Computed values

1. (111)-oriented aluminum phosphide surface (F-43m), step-cut slab, t = 19.0 Å, 2D cell parameters 7.74 Å, 7.74 Å and 60°, on one side, Al at 1.44 Å inward of the atom nearest the vacuum: r2SCAN (remark: may depend on the slab's thickness) Bader charge 2.11 e, closest Al-P contact 2.402 angstrom